According to VASP (PBE, half hole), H–Si–CH2–Si–OH dimers at +0.5% strain has a Si 2p chemical shift for the right-hand atom of 1.13 eV.
According to VASP (PBE, initial state), the H3C-Si(O)(O)-Si-NH2 dimer structure at ε = −1.5% has a Si 2p chemical shift for the right-hand atom of 0.23 eV.
According to r²SCAN ΔSCF with a full core hole, the Cl–Si(O)–Si–Br dimer at a strain of +1% has a Si 2p chemical shift for the right-hand atom of 0.73 eV.
According to Quantum ESPRESSO (PBE, equivalent core), a surface of H–Si(O)(O)–CH2–Si–F dimers subjected to a strain of −1% has a Si 2p chemical shift for the right-hand atom of 1.59 eV.
According to r²SCAN ΔSCF with a full core hole, the Si(NH)–Si dimer terminated by H (left) and NH2 (right) and strained by +1% has a Si 2p chemical shift for the right-hand atom of 0.51 eV.
According to Quantum ESPRESSO (PBE, equivalent core), NC–Si–Si–F dimers at +1% strain has a Si 2p chemical shift for the right-hand atom of 1.01 eV.
According to Quantum ESPRESSO (PBE, equivalent core), the F-Si(O)(O)-O-Si-OH surface dimer has a Si 2p chemical shift for the right-hand atom of 1.96 eV.
According to r²SCAN ΔSCF with a full core hole, H–Si–O–Si–Br dimers at +2% strain has a Si 2p chemical shift for the right-hand atom of 1.59 eV.